First-principles data

- Ni3S4Sn [P-43m, cubic]: vdW-DF-C09 density of states within about 0.2 eV of the Fermi level 0.897 states/eV per atom, shear modulus (Hill average) 31.50 GPa, Young's modulus (Hill average) 82.27 GPa, elastic constant C11 118.6 GPa, elastic constant C12 46.73 GPa, elastic constant C44 28.85 GPa
- Mo4W5 [C2/m, monoclinic], biaxial ε∥ = -3%, (001) plane: AM05 density of states within about 0.2 eV of the Fermi level 0.529 states/eV per atom
- Al5Pt4Ta [P4/mmm, tetragonal]: WC density of states within about 0.2 eV of the Fermi level 0.412 states/eV per atom
- Hf2InNb [Cmcm, orthorhombic]: DFT-LDA density of states within about 0.2 eV of the Fermi level 0.923 states/eV per atom
- GeLaNi [P63/mmc, hexagonal]: TM density of states within about 0.2 eV of the Fermi level 1.015 states/eV per atom
- Ir3Co [I4/mmm], +2% uniaxial strain along [001]: hybrid DFT (HSE06) density of states within about 0.2 eV of the Fermi level 0.551 states/eV per atom, spin polarisation near the Fermi level -14.34 %, largest spin moment on one atom 2.276 μB
- NiAuSn8 [C222]: DFT-LDA density of states within about 0.2 eV of the Fermi level 0.426 states/eV per atom
- Hg3RbK2Bi2 [P3m1]: hybrid DFT (HSE06) density of states within about 0.2 eV of the Fermi level 0.257 states/eV per atom